PaAsTe in P4/nmm
functional: r2SCAN+D4
enthalpy of formation: -1.04 eV per atom

InScO3(01-12) surface in R-3
functional: r2SCAN meta-GGA
valence band maximum below the vacuum level: 5.93 eV

cubic rhenium(VI) oxide(110) surface in Pm-3m
functional: r2SCAN meta-GGA
surface energy γ: 0.87 J/m^2

Ba2CuMoO6 in I4/mmm
functional: HSE06 hybrid DFT
remark: without scattering by spins
lattice thermal conductivity along the a axis at 300 K from the Boltzmann transport equation with HSE06: 5.03 W/m·K
κ_L along b at 300 K (BTE, HSE06): 5.03 W/m·K
κ_L along c at 300 K (HSE06, phonon BTE): 2.75 W/m·K
average isotopically pure lattice thermal conductivity at 300 K (BTE, HSE06): 4.30 W/m·K
largest principal value of the lattice thermal conductivity tensor at 300 K (HSE06, phonon BTE): 5.03 W/m·K

Li2NaC12 in P6/mmm, spin-orbit: if heavy
functional: isotropic Eliashberg theory in r2SCAN
isotropic Eliashberg T_c (r2SCAN, SOC-corrected where applicable): 0.8 K

Ga2In6Sr3BaGe15 in R3, temperature: 300
functional: r2SCAN meta-GGA
τ_4ph⁻¹/τ_tot⁻¹ for heat-carrying modes (r2SCAN-BTE, T = 300 K): 9.8 %
κ-weighted median phonon MFP (r2SCAN, BTE, 300 K): 17.5 nm

TlSe-type thallium indium sulfide in I4/mcm, temperature: 600, bands: hse06, carriers: electrons, doping: 19
functional: AMSET without the carriers' screening of phonons (r2SCAN's bands fitted to HSE06's, with spin-orbit coupling)
n-type Seebeck coefficient S (10¹⁹ cm⁻³, 600 K, AMSET): -297 uV/K
AMSET power factor at 600 K and optimal electron doping: 3.4 μW/(cm K²)
n-type PF_max at 600 K (AMSET, best axis): 7.4 μW/(cm K²)
ratio of the maximum n-type power factor along the best axis to the worst-axis power factor at the same carrier concentration (AMSET, 600 K): 4.7
ZT at optimal n-type doping (T = 600 K, assumed κ_L): 0.15

InScSe2 in R-3m
functional: an optimally tuned hybrid (PBE-based, with a spin-orbit correction)
min. direct gap minus E_g (optimally tuned hybrid DFT): 0.96 eV

AgBS2 in I-42d, carriers: both
functional: PBEsol, with the gap widened to HSE06's
high-frequency dielectric constant with the band gap corrected to the HSE06 value: 6.9
static dielectric constant ε_0 with a scissor correction to the HSE06 gap: 9.1

SnNiSe in P2_13
functional: r2SCAN+rVV10
density: 7.75 g/cm3
ΔE vs. competing phases: 12 meV atom⁻¹
crystal binding energy relative to isolated atoms: 4.08 eV per atom
total density of states (TDOS) at E_F: 0.19 per eV per atom

Al3GaZn12Sb8Te10 in P1
functional: r2SCAN meta-GGA
enthalpy of formation: -0.38 eV per atom

Sn5Ag3P6 in I-43m
functional: HSEsol
net spin moment: 0.00 μB/atom

SnTi2BaO6 in R3m
functional: r2SCANh
optical dielectric constant: 5.66
minimum optical phonon frequency at q = 0: 64 cm-1
highest Γ-point phonon frequency including LO–TO splitting: 827 cm-1

Sn2PbO6 in P4_2/mnm
functional: r2SCAN meta-GGA
ε_∞ (r2SCAN): 4.99

Ba2Ge2Te5 in Pna21
functional: r2SCAN+rVV10
density: 5.69 g/cm3
ΔE vs. competing phases: -30 meV atom⁻¹
crystal binding energy relative to isolated atoms: 3.82 eV per atom
experimental value: density = 5.755 g/cm³ (orthorhombic, X-ray density)

GaPr4La in P-3m1
functional: r2SCAN meta-GGA
remark: 4f moments left out
maximum local moment m_max: 0.11 μ_B
magnetic polarization J: 0.00 T
unsigned degree of spin polarisation at E_F: 0.00 %
E(lowest non-FM order) − E(FM): -32 meV per magnetic atom

Sc2AsS in I4_1/amd
functional: r2SCAN meta-GGA
density: 4.27 g/cm3
ΔE vs. competing phases: 0 meV atom⁻¹
crystal binding energy relative to isolated atoms: 5.35 eV per atom
total density of states (TDOS) at E_F: 0.38 per eV per atom

TlInPO5H in Pna2_1
functional: HSE06 hybrid DFT
net spin moment: 0.00 μB/atom

CsB6As5 in C2/m, temperature: 300
functional: Boltzmann equation in r2SCAN
average frequency-normalised phonon broadening at 300 K at the r2SCAN level: 1.0 %

GaYb2Si in Amm2
functional: GGA-PBEsol
cell volume per atom: 22.4 Å³/atom

hafnium sulphate in P-3m1
functional: HSE06 hybrid DFT
hole Fermi surface complexity factor (HSE06): 2.7
hole mass m_h along the lowest-mass direction with the HSE06 hybrid functional: 7.27 m0
maximum effective mass of holes over all directions with the HSE06 hybrid functional: 11.83 m0
HSE06 minimum direct VB1–VB2 splitting near the VBM: 0.01 eV
assured hole Fermi surface complexity factor (HSE06): 2.7
assured hole DOS mass m_dh calculated with the HSE06 hybrid functional: 10.53 m0

tantalum orthoborate in I4_1/amd, temperature: 300
functional: Boltzmann equation in r2SCAN
average lattice thermal conductivity at 300 K from the Boltzmann transport equation with r2SCAN: 46.13 W/m·K
κ_lat along the lowest-conductivity axis (T = 300 K, BTE, r²SCAN): 43.20 W/m·K
max-to-min anisotropy ratio of the phonon thermal conductivity at 300 K from r²SCAN BTE calculations: 1.20
average phonon linewidth-to-frequency ratio at 300 K from the Boltzmann transport equation with r2SCAN: 0.65 %
proportion of κ_L due to wave-like phonon tunnelling at 300 K (Boltzmann equation, r2SCAN): 0.99 %

Sc2ZnAl in Fm-3m
functional: r2SCAN+rVV10
density: 4.03 g/cm3
ΔE vs. competing phases: 1 meV atom⁻¹
crystal binding energy relative to isolated atoms: 3.91 eV per atom
total density of states (TDOS) at E_F: 0.59 per eV per atom

HgCs2Ge in Cmcm
functional: r2SCAN meta-GGA
enthalpy of formation: -0.26 eV per atom